First-principles data

With r2SCAN+rVV10, we obtain for a surface Ga atom (bonded to 5 O; 1.7 Å below the adsorbate-free surface's top heavy atom) beside reacted HCl (split into Cl (on Ga) and H (on O)) on β-Ga₂O₃ (010) surface without adsorbates (θ = 0.73 nm⁻²) (remark: the surface is metastable, as it has a lower form; other products may be lower) a shortest Ga-O bond distance of 1.86 Å and a distance from Ga to its farthest bonded O neighbor of 2.10 Å.